tetragonal P4mm PbTiO₃(001) ferroelectric capacitor with Au(001) electrodes under short-circuit boundary conditions, TiO₂-terminated, 17 cation planes thick, fcc Au electrodes lattice-matched to the film, sharp monodomain model, cation planes numbered from the interface P points away from | r²SCAN+rVV10 (remark: not checked against measurements; the electrode is strained by up to 5.7%) | layer-resolved out-of-plane cation–anion polar shift (cation layer 7): 0.28 angstrom | layer-resolved out-of-plane cation–anion polar shift (cation layer 8): 0.36 angstrom | layer-resolved out-of-plane cation–anion polar shift (cation layer 9): 0.28 angstrom | layer-resolved out-of-plane cation–anion polar shift (cation layer 10): 0.36 angstrom | layer-resolved out-of-plane cation–anion polar shift (cation layer 11): 0.28 angstrom | layer-resolved out-of-plane cation–anion polar shift (cation layer 12): 0.36 angstrom
a shorted capacitor of wurtzite Al0.86B0.14N (0001) between N-ended NbN(111) electrodes, 8 cation planes thick, ordered alloy with zigzag chains of the rarer cation, rock-salt NbN strained to fit the film, single domain, planes counted from the interface that the polarization points away from | r²SCAN+rVV10 (remark: not checked against measurements; an electrode reconstructed; an interface reacted) | layer-resolved out-of-plane cation–anion polar shift (cation layer 7): 0.54 angstrom | layer-resolved out-of-plane cation–anion polar shift (cation layer 8): 0.59 angstrom
a shorted capacitor of wurtzite Al0.67Sc0.33N (0001) between Ta-ended TaN(111) electrodes, 8 cation planes thick, ordered alloy with zigzag chains of the rarer cation, rock-salt TaN strained to fit the film, abrupt single-domain model, polarized from bottom to top, with one N vacancy in the outermost layer at the top interface, one per 55 Å², neutral cell, planes counted from the interface that the polarization points away from | r²SCAN+rVV10 (remark: not checked against measurements; the electrode is strained by up to 5.4%; an electrode reconstructed) | layer-resolved out-of-plane cation–anion polar shift (cation layer 7): 0.49 angstrom | layer-resolved out-of-plane cation–anion polar shift (cation layer 8): 0.44 angstrom
a shorted capacitor of wurtzite Al0.67Sc0.33N (0001) between Pt(111) electrodes, 8 cation planes thick, ordered alloy with zigzag chains of the rarer cation, fcc Pt strained to fit the film, abrupt single-domain model, polarized from bottom to top, with one N vacancy in the layer of cation plane 2 from the bottom, one per 55 Å², neutral cell, planes counted from the interface that the polarization points away from | r²SCAN+rVV10 (remark: not checked against measurements) | layer-resolved out-of-plane cation–anion polar shift (cation layer 7): 0.52 angstrom | layer-resolved out-of-plane cation–anion polar shift (cation layer 8): 0.57 angstrom
tetragonal P4mm PbTiO₃(001) slab between two VN(001) contacts held at the same potential, 16 cation planes thick, ending in TiO2 below and PbO above, rock-salt VN strained to fit the film, abrupt single-domain model, polarized away from the top interface, planes counted from the interface that the polarization points away from | r²SCAN+rVV10 (remark: not checked against measurements; the electrode is strained by up to 5.3%) | layer-resolved out-of-plane cation–anion polar shift (cation layer 7): 0.48 angstrom | layer-resolved out-of-plane cation–anion polar shift (cation layer 8): 0.34 angstrom | layer-resolved out-of-plane cation–anion polar shift (cation layer 9): 0.45 angstrom | layer-resolved out-of-plane cation–anion polar shift (cation layer 10): 0.32 angstrom | layer-resolved out-of-plane cation–anion polar shift (cation layer 11): 0.41 angstrom | layer-resolved out-of-plane cation–anion polar shift (cation layer 12): 0.29 angstrom